Calculated properties

1. OH- and H-passivated Ge(100)-2×1 (one of each per dimer, OH lining one side of the row and H the other), Si atom (in Cl3Si; bonded to 3 Cl, and to O of the surface) of reacted SiHCl3 (split into Cl3HOSi (with OH from the slab, with no bond to the surface) and H (on Ge)), areal coverage of 0.78 per square nanometer: r²SCAN ΔSCF on r²SCAN+rVV10 geometries (remark: its lab check passed, but had no case like this; other products may be lower) Si 2p3/2 core ionization energy (relative to the vacuum level of the surface with no adsorbate, calibrated using one experimental peak) 108.31 eV
2. molecular N2 interstitial defect in amorphous GaZnO (Ga/Zn = 1/1), averaged over sites lining the voids: HISS + transition-state theory with r²SCAN prefactors (remark: a learned potential made the glass; not checked against measurements; a lower hop is often missed; one hop doesn't show how mobile it is) log10(Γ/s⁻¹) for N2 site-to-site hopping via the lowest barrier, q = 0, T = 100 °C -9.7, log10(Γ/s⁻¹) for N2 site-to-site hopping via the lowest barrier, q = 0, T = 250 °C -3.5, log10(Γ/s⁻¹) for N2 site-to-site hopping via the lowest barrier, q = 0, T = 400 °C 0.0
3. amorphous InGaZnO4 (cooled at 270 K/ps), O atom (bonded to 1 In, 1 Ga and 2 Zn; 3.08 Å from the defect) at an O vacancy (charge +2; the missing O was bonded to 1 In, 1 Ga and 1 Zn; nearest metals Zn at 1.9 Å, In at 2.2 Å, Zn at 2.5 Å, Ga at 3.1 Å and Zn at 3.4 Å): HSE06 on r²SCAN geometries (remark: such values missed their lab check; a learned potential made the glass; includes a lasting rearrangement of the glass) ¹⁷O quadrupolar coupling constant C_Q -2.30 MHz
4. chlorinated monoclinic HfO2(-111), with 9.2 Cl per nm², ligand transfer Cl* + Zn(CH3)2 → CH3* + ZnCl(CH3), which hands CH3 to a top Hf atom (originally bonded to 4 O and 3 Cl), 1.31 nm² cell: rev-vdW-DF2//r²SCAN+rVV10 (remark: r2SCAN+rVV10 missed its lab check on barriers; a far lower form of the product probably exists; includes the strain of a crowded layer) reverse barrier from the adsorbed products 0.10 eV
5. C54-TiSi2(111) surface step SiH3N(CH3)2(a) → SiH2N(CH3)2(a) + H(a) (Si-terminated, 4.4 CH3CH(CH3)O/nm² preadsorbed), slab area 1.36 × 10⁻¹⁴ cm² per cell: r²SCAN+rVV10//rev-vdW-DF2 (remark: the same calculation in rev-vdW-DF2 missed its lab check on clean surfaces' barriers; the layer has a lower arrangement that the search missed; the surface itself rearranges; counts from the reactant's rearranged layer; the top may be too high, as its layer is in a higher form than the reactant's; the search may have missed a lower arrangement of the layer; it binds differently on the clean surface) difference in gas-referenced transition-state energy between the covered and clean surfaces (covered − clean) 2.44 eV
6. zinc on the indium site near the interface of a-HfO2 on a-In2O3, within non-crystalline In2O3, 3.1 Å from interface no. 1: DFT (r2SCAN) (remark: one site in one model; a metastable level in HSE06; the glass itself may hold the carrier; includes a wider rearrangement of the stack; involves a charge at which the stack's own anions bond to each other; the same calculation in HSE06 missed its lab check) trap energy ET − EV for the +1/0 transition, with respect to the a-In2O3 valence band 0.87 eV
7. amorphous In-Ga-Zn-O (In:Ga:Zn = 1:3:2), O atom (bonded to 3 Ga at 1.82 to 1.91 Å), melt-quench model no. 8, without defects: r²SCAN with semicore states (remark: such values missed their lab check; a learned potential made the glass) ¹⁷O quadrupolar coupling constant C_Q 5.55 MHz
8. bare (111) face of Cu2O, surface O atom (bonded to H and Cu, and to Si of the adsorbate; donating an H bond to O; 1.1 Å above the adsorbate-free surface's top heavy atom) beside reacted SiHMe3 (split into C3H9Si (on O) and OH (with O from the slab, with no bond to the surface)), areal coverage of 0.81 per square nanometer: r²SCAN+rVV10 (remark: another termination may be more stable; the surface is metastable, as it has a lower form; includes a rearrangement of the slab; other products may be lower) length of the O–H bond 0.99 Å, length of the O–Cu bond 1.90 Å, O–Si(ads) bond length 1.70 Å, d(H···O) of the donated H-bond 1.80 Å
9. WSe2 (space group No. 194), 2H polytype, [10-10] uniaxial tension, all other stress components zero: r²SCAN+rVV10 elastic modulus E in the small-strain limit 192 GPa
10. V_Si plus added H close to the interface between Si3N4 and Si(001), 3.8 Å deep in Si, measured from interface 1: HISS (remark: one site in one model; includes a wider rearrangement of the stack; the passivant doesn't stay bonded at the defect; its rebonding leaves an atom further out short of a bond; not checked against measurements) energy required to remove the H atom to a free neutral atom at fixed defect charge +2 2.90 eV, H binding energy with respect to the isolated atom, Fermi energy at the valence-band edge of Si (positive if binding is favourable) 2.90 eV
11. nitrogen on the oxygen site near the interface of a-HfO2 on a-InGa3Zn2O8, a-InGa3Zn2O8 side, 0.6 Å from interface 1, local coordination 1 Ga + 1 Hf + 1 Zn: hybrid DFT (HSE06) (remark: one site in one model; the glass itself may hold the carrier; includes a wider rearrangement of the stack; not converged with the cell's size; this method missed its lab check) trap energy ET − EV for the +2/+1 transition, with respect to the a-HfO2 valence band 2.20 eV, thermodynamic transition level (+2/+1), energy below the conduction band minimum of amorphous HfO2 3.36 eV, trap energy ET − EV for the +1/-1 transition, with respect to the a-InGa3Zn2O8 valence band 2.75 eV, thermodynamic transition level (+1/-1), energy below the conduction band minimum of amorphous InGa3Zn2O8 0.11 eV, trap energy ET − EV for the +1/-1 transition, with respect to the a-HfO2 valence band 2.21 eV, thermodynamic transition level (+1/-1), energy below the conduction band minimum of amorphous HfO2 3.34 eV
12. amorphous Ga-Zn oxide (Ga:Zn = 5:1), Ga atom (bonded to 4 O; 3.06 Å from the defect) at an O vacancy holding two H (charge +2; as one H on metal and a hydroxyl; the missing O was bonded to 2 Ga and 1 Zn; nearest metals Ga at 1.8 Å, Ga at 2.1 Å, Zn at 2.5 Å, Ga at 2.9 Å and Ga at 3.1 Å): DFT (r2SCAN) (remark: not checked against measurements; a learned potential made the glass; without the cell's charged background, about 0.2 eV higher per unit of positive charge; with the core hole its sign may differ) initial-state gallium 1s core-electron binding energy minus its mean value in the film without defects 0.06 eV, Ga 1s BE shift (initial state only, same atom, defective minus pristine) 0.07 eV
13. GaSb model cluster GaCl2(H2O)-SbH2 at the first transition state of its gallium–antimony bond cleavage by H3PO4 in aqueous medium, 3 further explicit waters, etchant at 1 mol/L, a path on which the metal first binds the new group; at this point: Ga-O forms, Ga-O breaks and 2 H transfers: B3LYP-D4/C-PCM d(Ga–Sb) for the bond to the leaving group 2.621 Å, imaginary frequency magnitude 621 cm-1, gallium–oxygen separation along the forming bond 2.560 Å, angle θ between the incipient bond and the bond to the leaving group (LG) 82 °
14. 4H-SiC, carbon-site ruthenium (Ru_{C}), 4H structure, k site of the C sublattice, charge state 0, n_def = 1e20 cm⁻³, T = 300 K, BTE-RTA: HSE06 (partly with r²SCAN force constants) + T-matrix and Boltzmann transport (remark: the same calculation in r2SCAN missed its lab check; from a small supercell, whose images affect the defect strongly; rough, as it relaxed to another structure than r2SCAN's; that move may be an artifact of one k-point) frequency below which phonons carry 50% of the heat 2.1 THz, phonon MFP at 50% thermal conductivity accumulation 1500 nm
15. hydrolytic cleavage of the indium–oxygen bond of the In2O3 model compound InF2(H2O)-OIn(OH)2(H2O) by H2O in an aqueous medium, 3 extra explicit H2O, pure water, hydrolysis reaction: LC-ωPBE-D3(BJ)/SMD//B3LYP-D4 (remark: this method missed its lab check; the metal has fewer neighbors than in many solids, so may react far more easily than its film; the metal may hold too few waters; ωB97M-V's barriers on metals are below measured ones; forms with a further bridge, which can be much lower, were left out) Gibbs energy of activation at 25 °C taken as the largest increase from the reactants or any preceding minimum 41.8 kJ mol⁻¹, log10 of the per-bond transition state theory rate in s⁻¹ at 25 °C in pure H2O 5.5
16. Al(CH3)2Cl adsorbed on the CH2CHCH2-precovered (3.0 nm⁻²), Al/Rh-terminated RhAl(110) surface, slab area 1.01 × 10⁻¹⁴ cm² per cell: rev-vdW-DF2 d_min(Al–Rh), adsorbate Al to surface Rh 2.58 Å, d_min(Cl–Rh), adsorbate Cl to surface Rh 2.55 Å, longest intra-adsorbate Al-C bond length 2.00 Å, Al–Cl bond length in the adsorbate 2.35 Å
17. monoclinic ZrO2 (space group No. 14), calcium–chlorine defect pair (Ca_{Zr}–Cl_{O}), charge -2, spin 1/2, on the O site with 3 Zr at a mean 2.09 Å, about C1 symmetry, nucleus: Zr with 7 O at 2.06 to 2.29 Å, 5.56 Å from the atom with the most spin: r²SCAN on HSE06 geometries (remark: hardly checked against measurements for such a metal; much of the isotropic part may be the PAW potential's error; the isotropic part is numerically unsure by about 3 MHz; the orbital term is left out, and may be large; the isotropic part lacks core polarization; in a test radical the isotropic part was over 25% off the all-electron value) a_iso(⁹¹Zr) -4.66 MHz
18. the gas-phase oxidative addition Ir(CH2CHCH2)(CO)3 + HI → IrH(CH2CHCH2)I(CO)3: transition-state theory with Eckart tunneling on r²SCAN-D4//ωB97X-D3(BJ) (remark: the same calculation in ωB97M-V missed its lab check on rates; part of the path wasn't followed, so the barrier may be higher; may be far slower at low pressure) log10 k at 100 °C (high-pressure limit, k in cm³ molecule⁻¹ s⁻¹) -17.3, log10 k at 200 °C (high-pressure limit, k in cm³ molecule⁻¹ s⁻¹) -16.4, log10 k at 300 °C (high-pressure limit, k in cm³ molecule⁻¹ s⁻¹) -15.8, log10 k at 400 °C (high-pressure limit, k in cm³ molecule⁻¹ s⁻¹) -15.4
19. Si(001)-(2×1), bare except at the reaction site, reaction SiHCl2* → SiCl2* + H* (decomposition of an adsorbed fragment; the group's H moves to a surface Si atom that is three or more bonds from its site, and its Si atom bonds to a surface Si atom that is bonded to its site) at neighbouring atoms of two dimers in one row (Si-SiHCl2 and Si-H), slab model with a 2.36 nm² lateral cell: RPBE//r²SCAN+rVV10 (remark: not checked against measurements; the reference surface isn't in its lowest form; the reference surface relaxed to a lower form) ΔrE -0.81 eV, reaction energy to the product at the most stable site found -0.75 eV
20. cubic BN, Cu on B's site, charge 0, spin 1, about C2v symmetry, nucleus: B with 4 N at 1.53 to 1.57 Å, 2.65 Å from the atom with the most spin, mean of 4 alike: r²SCAN on HSE06 geometries nuclear quadrupole coupling constant of ¹¹B -0.24 MHz, net spin within the atom's Voronoi cell -0.004 electrons
21. amorphous In-Ga-Zn-O (In:Ga:Zn = 1:4:1), Ga atom (bonded to 4 O; 3.29 Å from the defect) at interstitial H (charge +1; as a hydroxyl; nearest metals Ga at 2.3 Å, Ga at 2.6 Å, In at 2.7 Å, Zn at 3.0 Å and Ga at 3.2 Å): HSE06 on r²SCAN geometries (remark: such values missed their lab check; a learned potential made the glass) ⁷¹Ga quadrupolar coupling constant C_Q -13.0 MHz
22. gaseous 4-CF3C6H4NH2, name: 4-(trifluoromethyl)aniline: G0W0@ωB97X-D3(BJ)//ωB97X-D3(BJ) (remark: not checked against measurements) ionisation energy of occupied level 19, counted from the highest, degenerate levels grouped 20.5 eV, ionisation energy of occupied level 20, counted from the highest, degenerate levels grouped 20.6 eV, ionisation energy of occupied level 21, counted from the highest, degenerate levels grouped 22.6 eV, ionisation energy of occupied level 22, counted from the highest, degenerate levels grouped 24.0 eV, ionisation energy of occupied level 23, counted from the highest, degenerate levels grouped 24.4 eV, ionisation energy of occupied level 24, counted from the highest, degenerate levels grouped 26.7 eV
23. reaction Si3H8* → SiH3SiHSiH3* + H* on Si-terminated CoSi2(111) precovered with 2.7 Me-amd per nm², 1.49 nm² cell, Me-amd: N,N'-dimethylacetamidinate: harmonic transition-state theory on RPBE//rev-vdW-DF2 (remark: the layer has a lower arrangement that the search missed; the surface itself rearranges; the layer rearranges into a higher form than its reference, and a lower one may exist) log10 of the reactive sticking coefficient at 300 °C, neglecting site blocking by the layer -18.1
24. amorphous indium-zinc oxide (1:3 In:Zn), O atom (bonded to 4 Zn; 3.24 Å from the defect) at an O vacancy with one H 2.2 Å away (charge -1; as H on metal; the missing O was bonded to 1 In and 3 Zn; the metals nearest to the vacant site are Zn at 1.6 Å, In at 1.9 Å, Zn at 2.1 Å, Zn at 2.2 Å and Zn at 3.2 Å): DFT (r2SCAN) (remark: such values missed their lab check; a learned potential made the glass; the structure isn't a minimum in HSE06; it may ionize in a larger cell; metals trap two of the electrons, and in HSE06 such forms are almost never as stable as charge +1) ¹⁷O quadrupolar coupling constant C_Q -1.82 MHz, asymmetry parameter η of the electric field gradient tensor 0.74